Compound; System; Theory; Remark; Result
non-crystalline InGaZnO₄; "O atom (bonded to 1 In, 1 Ga and 1 Zn; to 1 In, 1 Ga and 2 Zn without the defect; 2.98 Å from the defect) at an O vacancy (charge +2; the missing O was bonded to 1 In and 3 Zn; nearest metals Zn at 2.2 Å, In at 2.2 Å, Zn at 2.4 Å, Zn at 2.5 Å and Zn at 3.3 Å)"; HSE06 on r2SCAN geometries; "such values missed their lab check; a learned potential made the glass"; quadrupole coupling C_Q of ¹⁷O 5.60 MHz
amorphous In-Ga-Zn oxide (In:Ga:Zn = 1:3:2); "O atom (bonded to 1 In, 2 Ga and 1 Zn; 3.38 Å from the defect) at interstitial H (charge -1; as a hydroxyl; nearest metals Ga at 2.4 Å, Zn at 2.7 Å, Ga at 2.9 Å, In at 3.1 Å and In at 3.2 Å)"; r2SCAN meta-GGA; "such values missed their lab check; a learned potential made the glass; metals trap two of the electrons, and in HSE06 such forms are almost never as stable as charge +1; includes a lasting rearrangement of the glass"; "quadrupole coupling C_Q of ¹⁷O 3.05 MHz; field-gradient asymmetry η 0.84"
amorphous In-Ga-Zn oxide (In:Ga:Zn = 3:1:2); "O atom (bonded to 2 In and 1 Zn; to 3 In and 1 Zn without the defect; 2.83 Å from the defect) at interstitial H (charge +1; as a hydroxyl; nearest metals Zn at 2.4 Å, In at 2.7 Å, In at 2.7 Å, In at 2.7 Å and Ga at 3.4 Å)"; LAK on r2SCAN geometries; "such values missed their lab check; a learned potential made the glass"; quadrupole coupling C_Q of ¹⁷O 4.25 MHz
amorphous indium gallium zinc oxide with an atomic ratio of In:Ga:Zn = 2:2:1; "O atom (bonded to 3 In; 3.31 Å from the defect) at interstitial H (charge -1; as a hydroxyl; nearest metals In at 2.6 Å, In at 2.8 Å, In at 2.9 Å, Ga at 3.0 Å and In at 3.1 Å)"; r2SCAN meta-GGA; "such values missed their lab check; a learned potential made the glass; the structure isn't a minimum in HSE06; metals trap two of the electrons, and in HSE06 such forms are almost never as stable as charge +1; includes a lasting rearrangement of the glass"; "quadrupole coupling C_Q of ¹⁷O 6.79 MHz; field-gradient asymmetry η 0.17"
indium gallium oxide (amorphous, 3 In per 1 Ga); "O atom (bonded to 2 In and 1 Ga; 2.89 Å from the defect) (the lower in coupling of 2 such) at an O vacancy holding one H (charge -1; as H on metal; the missing O was bonded to 1 In and 2 Ga; nearest metals Ga at 1.8 Å, In at 2.0 Å, Ga at 2.7 Å, Ga at 3.0 Å and Ga at 3.5 Å)"; HSE06 on r2SCAN geometries; "such values missed their lab check; a learned potential made the glass; it may ionize in a larger cell; metals trap two of the electrons, and in HSE06 such forms are almost never as stable as charge +1"; quadrupole coupling C_Q of ¹⁷O -5.30 MHz
amorphous indium gallium zinc oxide with an atomic ratio of In:Ga:Zn = 5:1:6; "O atom (bonded to 1 Ga and 3 Zn; 3.88 Å from the defect) at an O vacancy holding one H (charge +1; as H on metal; the missing O was bonded to 1 In, 1 Ga and 2 Zn; nearest metals Ga at 1.8 Å, Zn at 2.0 Å, In at 2.1 Å, Zn at 2.7 Å and Zn at 3.0 Å)"; HSE06 on r2SCAN geometries; "such values missed their lab check; a learned potential made the glass"; quadrupole coupling C_Q of ¹⁷O 4.22 MHz
amorphous indium gallium zinc oxide with an atomic ratio of In:Ga:Zn = 2:1:1; "O atom (bonded to 1 In and 2 Ga; 3.47 Å from the defect) at an O vacancy holding one H (charge -1; as H on metal; the missing O was bonded to 1 In, 1 Ga and 1 Zn; nearest metals In at 2.2 Å, In at 2.6 Å, Ga at 3.3 Å, Zn at 3.6 Å and Ga at 3.8 Å)"; r2SCAN meta-GGA; "such values missed their lab check; a learned potential made the glass; it may ionize in a larger cell; metals trap two of the electrons, and in HSE06 such forms are almost never as stable as charge +1; includes a lasting rearrangement of the glass"; "quadrupole coupling C_Q of ¹⁷O 5.95 MHz; field-gradient asymmetry η 0.59"
amorphous In-Ga-Zn oxide (In:Ga:Zn = 4:2:3); O atom (bonded to 2 In, 1 Ga and 1 Zn at 1.94 to 2.38 Å), defect-free, quenched sample 4; LAK on r2SCAN geometries; "such values missed their lab check; a learned potential made the glass"; quadrupole coupling C_Q of ¹⁷O 3.13 MHz
amorphous indium gallium zinc oxide with an atomic ratio of In:Ga:Zn = 2:1:3; O atom (bonded to 2 In and 1 Ga at 1.79 to 2.20 Å), undefected host, quenched structure no. 2; r2SCAN with semicore states; "such values missed their lab check; a learned potential made the glass"; quadrupole coupling C_Q of ¹⁷O 4.88 MHz
amorphous indium gallium zinc oxide with an atomic ratio of In:Ga:Zn = 4:1:1; O atom (bonded to 1 In, 2 Ga and 1 Zn at 1.91 to 2.14 Å), undefected host, quenched structure no. 4; r2SCAN with semicore states; "such values missed their lab check; a learned potential made the glass"; quadrupole coupling C_Q of ¹⁷O 1.74 MHz
non-crystalline Ga₂O₃; "O atom (bonded to 3 Ga; 1.73 Å from the defect) at interstitial H (charge +1; as a hydroxyl; nearest metals Ga at 2.4 Å, Ga at 2.5 Å, Ga at 2.5 Å, Ga at 2.7 Å and Ga at 2.8 Å)"; HSE06 on r2SCAN geometries; "such values missed their lab check; a learned potential made the glass"; quadrupole coupling C_Q of ¹⁷O 5.45 MHz
amorphous indium gallium zinc oxide with an atomic ratio of In:Ga:Zn = 1:3:6; "O atom (bonded to 1 Ga and 2 Zn; 2.50 Å from the defect) at an O vacancy holding one H (charge -1; as H on metal; the missing O was bonded to 1 In, 2 Ga and 1 Zn; nearest metals Ga at 1.7 Å, Ga at 1.7 Å, Zn at 1.9 Å, In at 2.6 Å and Ga at 3.2 Å)"; r2SCAN meta-GGA; "such values missed their lab check; a learned potential made the glass; metals trap two of the electrons, and in HSE06 such forms are almost never as stable as charge +1"; "quadrupole coupling C_Q of ¹⁷O 4.92 MHz; field-gradient asymmetry η 0.55"